Calculated properties

r2SCAN run on HfTiP [P31m], neutral P vacancy (next to 3 Hf and 6 Ti), 27-atom cell finished: mean outward NN displacement Δr around the defect = -0.071 angstrom, largest atomic shift in the host crystal = 0.158 angstrom
PBEsol run on hexagonal cadmium telluride, neutral Te vacancy, 36-site supercell, μ_Te at the Te-rich limit (remark: doubtful) finished: defect formation energy = 2.59 eV
PBEsol run on TaMnIrRh [I-4m2], Co substituting for Mn, 1 in 8 finished: density of states N(E) averaged over approximately E_F ± 0.4 eV = 0.850 states/eV per atom, spin polarization near the Fermi level = 2.42 %, total spin moment m_s of the cell = 0.914 μB, maximum local spin moment = 3.179 μB
HSE06 run on Li6PO5Br [F-43m], neutral native Li interstitial, 52 atoms/cell (remark: doubtful: the moment doesn't fit the electron count, so bands are partly filled on this k-mesh) finished: computed largest E_g near the Fermi energy = 6.579 eV, computed E_LUMO − E_HOMO = 0.000 eV, total spin moment m_s of the cell = 0.750 μB, maximum local spin moment = 0.007 μB
r2SCAN+rVV10 run on GaPdRh [I4mm], Cd substitutional on Pd, 1/9 substitution finished: substitution energy = 0.41 eV
r2SCAN+D3(BJ) run on Ga2AgAsSe2 [I-4m2], Ge substitutional on Ga, 1/10 substitution finished: substitution energy = 1.71 eV
HSEsol run on Cs2ZrCl4Br2 [C2/m], (100) surface, 12.8 Å film finished: E_vac − E_CBM = 2.49 eV
HSE06 run on Al2AuSc3 [P4/mmm], (110) surface plane, 4.8 Å thick film finished: computed band gap E_g = 0.00 eV